Calculated properties

Mg2Zn2S3Se in P3m1 by PET-MAD-S 1.6 (machine-learned potential) -> mean atomic volume 22 A^3/atom